Calculated properties

LaTaN3 (C2/m) | r²SCAN shifted to the HSE06 gap | real part of the refractive index for E ∥ b at 589 nm 2.86 | n(589 nm) nearly ⊥ ab 2.91 | refractive index at 589 nm in a direction 3° from the a axis 3.34
Ba₂SrBiO₅ (Cmc2₁) | DFT-r2SCAN (remark: metallic, and in good metals electrons carry most of the heat) | bulk modulus divided by modulus of rigidity 2.33 | longitudinal sound velocity vL 4.11 km/s | transverse sound velocity 2.15 km/s | average sound velocity 2.40 km/s | characteristic Debye temperature Θ 272 K | κL,min 0.67 W/(m K)
Ca2WO5 (C2) | DFT-HSE06 | computed minimum vertical gap between the valence and conduction bands 5.26 eV | computed band-gap energy (incl. SOC) 5.00 eV | computed spin-orbit-corrected direct band-gap energy 5.16 eV
Mg₃Ga₈ (C2/m) | DFT-r2SCAN | DOS at EF 0.33 per eV per atom